Computed values

## LiNCO in R3m, rhombohedral
r2SCAN results
remark: doubtful
hole mass (harmonic mean over directions): 2.022 m_e